Simulation summary

Crystal	Symmetry	System	Functional	Remark	Result
Hf$_2$B$_3$	Cmcm, No. 63	-	HISS	-	near-Fermi-level density of states (DOS, window half-width ≈ 0.4 eV) 0.183 states/eV per atom
Y$_2$Mg$_4$Ca$_3$	P$\bar{3}$m1, No. 164	-	PET-OMAD-S (machine-learned potential)	-	modulus of rigidity (Hill average) 15.34 GPa; Young's modulus (Voigt–Reuss–Hill average) 39.21 GPa; single-crystal elastic constant C11 61.03 GPa; single-crystal elastic constant C12 18.42 GPa; single-crystal elastic constant C13 11.38 GPa; single-crystal elastic constant C33 61.42 GPa
antiperovskite SnSr$_3$O	-	-	DFT (r2SCAN)	-	longitudinal sound velocity v$_l$ (polycrystalline) 4.559 km/s; aggregate shear-wave velocity V$_S$ 2.836 km/s; Debye temperature derived from elastic moduli 308.8 K
NiZrGe (001) surface	Pnma, No. 62	14.6 Å film	DFT (r2SCAN)	-	surface energy 2.48 J/m²
MgFe4Rh5	P4/mmm	(110) surface, 8.4 Å film	DFT (LDA)	-	work function Φ 4.77 eV
Al$_5$Co$_4$Fe (110) surface	P4/mmm, No. 123	4.0 Å film	DFT-PBEsol	-	near-Fermi-level density of states (DOS, window half-width ≈ 0.2 eV) 1.258 states/eV per atom; spin polarisation of the electronic states near the Fermi level -46.19 %; maximum atom-resolved spin moment 2.180 Bohr magnetons
Sr2AgPdNi2Au6	C2	-	DFT (r2SCAN)	-	computed bandgap 0.00 eV
CuScBaSe$_3$	Cmcm, No. 63	Cl replacing Se (ClSe) (4-fold site), 1 in 18	DFT (r2SCAN)	-	substitutional energy 0.33 eV
BiPb$_2$ScO$_6$	P2$_1$/c, No. 14	neutral Pb vacancy (VPb), 40-atom cell, from the pure elements	DFT-PBEsol	-	formation enthalpy 3.58 eV
Ga$_6$N$_3$P$_2$As	Pm, No. 6	Cd replacing Ga (CdGa) (site 4 of 6), 1 in 12	hybrid DFT (HSE06)	-	near-Fermi-level density of states (DOS, window half-width ≈ 0.4 eV) 0.063 states/eV per atom
Pt$_2$TiMgSr	I$\bar{4}$m2, No. 119	Ca replacing Mg (CaMg), 1 in 5	optB88-vdW	-	near-Fermi-level density of states (DOS, window half-width ≈ 0.4 eV) 0.892 states/eV per atom
GaAu$_2$Zr	-	(110)-oriented film, about 9 Å thick	MS-PBEl	-	work function Φ 4.58 eV
Al$_2$AuZr$_2$	C2/m, No. 12	Ga replacing Au (GaAu), 1 in 6	r2SCAN+D3(BJ)-ATM	-	near-Fermi-level density of states (DOS, window half-width ≈ 0.4 eV) 0.541 states/eV per atom
CdPSe$_2$S	-	isolated sheet	DFT (r2SCAN)	-	CBM depth below vacuum 4.05 eV
Al$_2$Y$_4$La	R$\bar{3}$m, No. 166	-	PET-OMat-S (machine-learned potential)	-	single-crystal elastic constant C44 25.42 GPa; ν$_{VRH}$ 0.267; longitudinal sound velocity v$_l$ (polycrystalline) 4.186 km/s; aggregate shear-wave velocity V$_S$ 2.360 km/s; Debye temperature derived from elastic moduli 256.7 K
delafossite AlCuO$_2$	R$\bar{3}$m, No. 166	-	DD-r2SCANH	-	computed width of the largest electronic gap close to E$_F$ 3.962 eV; computed E$_{gap}$ (HOMO-LUMO) 3.962 eV
AlAg$_5$	-	(11$\bar{2}$0)-oriented film, about 9 Å thick ({110} on the underlying cubic axes)	DFT-PBEsol	-	work function Φ 4.36 eV
Cu$_8$Pt$_2$Rh	C2/m, No. 12	neutral Rh on the Cu site (RhCu) (site 4 of 4), 33-atom cell, from the pure elements	DFT (r2SCAN)	-	formation enthalpy 0.34 eV
ordered CdS$_{0.75}$Se$_{0.25}$	R3m, No. 160	Al replacing Cd (AlCd) (site 1 of 8), 1 in 24	hybrid DFT (HSE06)	-	computed E$_{gap}$ (HOMO-LUMO) 0.000 eV
Zn$_4$AgAu$_2$ (10$\bar{1}$1) surface	R$\bar{3}$m, No. 166	11.1 Å film	DFT-PBEsol	-	surface energy 1.15 J/m²
SrBaPBr	R3m, No. 160	neutral Sr vacancy (VSr), 28-atom cell, from the pure elements	DFT-PBEsol	-	formation enthalpy 4.67 eV
La8SiGe5	I-4	neutral La interstitial, 28-atom cell	DFT (LDA)	-	near-Fermi-level density of states (DOS, window half-width ≈ 0.4 eV) 0.646 states/eV per atom
Zn$_6$SSe$_2$Te$_3$	Cm, No. 8	As replacing Se (AsSe) (site 2 of 2), 1 in 4	DFT (r2SCAN)	-	length of lattice vector a 21.53 Å; b lattice parameter 4.110 Å; length of lattice vector c 7.195 Å; ⟨d⟩ from the doped site to its 4 NNs 2.399 Å; atomic volume change ΔΩ/Ω$_0$ -0.642 %
ZnAgMgSr	R3m, No. 160	-	PET-MAD-S 1.6 (machine-learned potential)	-	single-crystal elastic constant C44 13.83 GPa; ν$_{VRH}$ 0.292; longitudinal sound velocity v$_l$ (polycrystalline) 3.599 km/s; aggregate shear-wave velocity V$_S$ 1.950 km/s; Debye temperature derived from elastic moduli 219.2 K
SnGeO4	Pmmm	(001) surface, 9.8 Å film	HISS	-	computed bandgap 3.56 eV
1T-NbS$_2$	P$\bar{3}$m1, No. 164	-	r2SCAN+D3(BJ)	-	single-crystal elastic constant C33 51.04 GPa; single-crystal elastic constant C44 16.44 GPa; ν$_{VRH}$ 0.216
SnGa$_3$Cu$_4$La$_2$	C222, No. 21	-	N12	-	near-Fermi-level density of states (DOS, window half-width ≈ 0.4 eV) 0.571 states/eV per atom
VWFe2	P4/mmm	-	DFT-PBEsol	-	Debye temperature derived from elastic moduli 473.1 K
ScRbS$_2$	-	(11$\bar{2}$0)-oriented film, about 10 Å thick	hybrid DFT (HSE06)	-	computed bandgap 2.74 eV
GaZr$_3$Hf$_3$Sb$_2$	P$\bar{6}$2m, No. 189	-	PET-OMAD-S (machine-learned potential)	-	B$_0$ 110 GPa
Nb4WMo5	P4/mmm	(110) surface, 9.0 Å film	DFT (r2SCAN)	-	work function Φ 4.43 eV
AgLaCaSe$_3$	Cmcm, No. 63	neutral Se on the Ag site (SeAg), 36-atom cell, from the pure elements	PET-OMat-S (machine-learned potential)	doubtful: the cell's symmetry or starting geometry may have kept it from a lower structure	formation enthalpy 1.11 eV